Formula, Case, Functional, Remark, Result
Hf(NH₂)Cl₄(a) → Hf(NH₂)Cl₃(a) + Cl(a) on HfN(100)-Hf/N, -, r2SCAN+rVV10//rev-vdW-DF2, the same calculation in rev-vdW-DF2 missed its lab check; the program warned about an electronic state, activation energy (E_a) relative to the adsorbed reactant state 0.73 eV
*CH₃NCH₂ → *CH₃N + *CH₂ on the Si-terminated (111) facet of CoSi₂, -, r2SCAN+rVV10//rev-vdW-DF2, the same calculation in rev-vdW-DF2 missed its lab check, activation energy (E_a) relative to the adsorbed reactant state 1.01 eV; transition-state energy relative to the gas-phase reactant -0.76 eV
reaction cod* → cyclo[CH2CH2CHCHCH2CHCHCH]* + H* on Cu(111), "cod: 1,5-cyclooctadiene", RPBE//rev-vdW-DF2, "the reactant is unbound in this method, so this means little", activation energy (E_a) relative to the adsorbed reactant state 1.26 eV
reaction Ru(acac)(CO)2* → Ru(acac)(CO)* + CO* on Ru/Si-terminated CsCl-type RuSi(110), acac: acetylacetonate, r2SCAN+rVV10//rev-vdW-DF2, the same calculation in rev-vdW-DF2 missed its lab check, activation energy (E_a) relative to the adsorbed reactant state 0.65 eV
the reaction AlI* → Al* + I* on Al/Ni-terminated NiAl(110) precovered with 3.2 I per nm², 0.94 nm² cell, RPBE//rev-vdW-DF2, "the barrier may be too high, as the path starts above the reactants' lowest state; an earlier saddle may be higher", "activation energy (E_a) relative to the adsorbed reactant state 1.84 eV; E_a,rev (from separately adsorbed products) 0.88 eV; ΔE_TS relative to the clean surface (gas-phase reference for both) 0.76 eV"
the reaction SiClF* → SiCl* + F* on Si-terminated NiSi2(111), -, RPBE//rev-vdW-DF2, -, activation energy (E_a) relative to the adsorbed reactant state 0.68 eV
elementary step CH₃C(O)NC* + * → CH₃CO* + CN* on Ru(0001), -, RPBE//rev-vdW-DF2, -, activation energy (E_a) relative to the adsorbed reactant state 1.29 eV
reaction Co(acac)* → Co(CH3C(O)CHC(CH2)O)* + H* on Co(0001), acac: acetylacetonate, r2SCAN+rVV10//rev-vdW-DF2, the same calculation in rev-vdW-DF2 missed its lab check, activation energy (E_a) relative to the adsorbed reactant state 0.38 eV
Ti(C₆H₆)(NH₃)(a) → Ti(C₆H₆)(NH₂)(a) + H(a) on TiN(100)-N/Ti, -, optB88-vdW//rev-vdW-DF2, the same calculation in rev-vdW-DF2 missed its lab check, activation energy (E_a) relative to the adsorbed reactant state 0.41 eV
"loss of one H atom from adsorbed CH₂OH to the Mo(321) surface, leaving HCHO* and H*", -, r2SCAN+rVV10//rev-vdW-DF2, the same calculation in rev-vdW-DF2 missed its lab check, activation energy (E_a) relative to the adsorbed reactant state 0.62 eV
the reaction Al(C2H5)Cl2* → AlCl2* + C2H5* on Al-terminated θ-CuAl2(001), -, r2SCAN+rVV10//rev-vdW-DF2, the same calculation in rev-vdW-DF2 missed its lab check, activation energy (E_a) relative to the adsorbed reactant state 0.63 eV; transition-state energy relative to the gas-phase reactant -1.17 eV
SiClI₂(ads) → SiI₂(ads) + Cl(ads) on Ni-terminated δ-Ni₂Si(100) (axes b < a < c), -, optB88-vdW//rev-vdW-DF2, "the same calculation in rev-vdW-DF2 missed its lab check; a bond is so stretched that an adsorbate may be little more than its pieces; the barrier may be far too high, as the path may not begin at the reactant's lowest pose", activation energy (E_a) relative to the adsorbed reactant state 0.63 eV
surface decomposition of CH₃CH₂CH₂* to CH₃CH₂CH* + H* on the Si termination of TaSi₂(101̄2), -, optB88-vdW//rev-vdW-DF2, the same calculation in rev-vdW-DF2 missed its lab check, activation energy (E_a) relative to the adsorbed reactant state 0.78 eV
c-[C(CCH)CCCHCH]* → CHCC(C)CHCHC* on Ir(211), -, RPBE//rev-vdW-DF2, -, activation energy (E_a) relative to the adsorbed reactant state 0.91 eV
the reaction NH3* → NH2* + H* on Si-terminated IrSi(011) (axes b < a < c), -, RPBE//rev-vdW-DF2, -, activation energy (E_a) relative to the adsorbed reactant state 0.81 eV; transition-state energy relative to the gas-phase reactant -0.02 eV
CH₃CH₂CH₂(a) → CH₃CHCH₂(a) + H(a) on IrAl(110)-Al/Ir, -, r2SCAN+rVV10//rev-vdW-DF2, the same calculation in rev-vdW-DF2 missed its lab check, activation energy (E_a) relative to the adsorbed reactant state 0.52 eV